First-principles data

Si, Tc_i, charge 0, spin 1/2, about D2d symmetry, nucleus: Tc with 10 Si at 2.43 to 2.74 Å, part of the defect and with the most spin | PBEsol on HSE06 geometries (remark: transition-metal guests' couplings missed their lab check; not a gapped ground state in this method; sensitive to the k-mesh; the orbital term is left out, and may be large) | isotropic ⁹⁹Tc hyperfine coupling a: -62.2 MHz | axial ⁹⁹Tc hyperfine coupling b (A∥ = a + 2b): -16.2 MHz